First-principles data

Within HSE06, the (110) facet of CaPd2Sb in Pnma, No. 62 (7.8 Å film) (remark: doubtful: it includes the strain energy of another functional's geometry) is found to have a γ_surf of 0.96 J/m2.
Within PBEsol, the (10-10) surface of Sc3Zn4Si2 in P-62m (11.1 Å film) is found to have a γ_surf of 1.72 J/m2.